First-principles data

[LDA on r2SCAN+rVV10 geometries] free-standing (001) slab of monoclinic (P21/c) Hf0.5Zr0.5O2 with 6 cation layers, Hf/Zr alternating planes, 2×1 cell, bare surfaces, 1 Mg_Hf and 1 V_O per 53 Å² cell, dopants in the surface cation layer of the face whose vacuum level was lower before doping (remark: not checked against measurements): Mg solution energy with rocksalt MgO as source and monoclinic HfO2 as sink = -0.322 eV per Mg, Δ(ΔE_vac) on doping (higher minus lower vacuum-level face of the undoped film) = 0.57 eV
[r2SCAN+rVV10] 7-cation-layer free-standing (0001) slab of hexagonal wurtzite ZnO (P63mc), 2×2 lateral cell, 2 adsorbed OH⁻ on the positive polar face and 2 H⁺ on the negative one, 1 Mg on Zn sites per 36 Å² in the central layers of the film (remark: not checked against measurements): solution energy (taking up rock-salt MgO and giving off wurtzite ZnO) = 0.245 eV per Mg
[r2SCAN on r2SCAN+rVV10 geometries] freestanding 6-cation-layer (100) slab cleaved from bulk C2/m β-Ga2O3, indices on the 12.2×3.0×5.8 Å cell, (2×1) cell, no passivation, 2 Mg_Ga and 1 V_O per 35 Å² supercell, dopants directly beneath the surface cation layer (remark: not checked against measurements): solution energy (taking up rock-salt MgO and giving off β-Ga2O3) = 0.861 eV per Mg, Δ(E_vac,near − E_vac,far) on doping (faces near to and far from the dopants) = -0.45 eV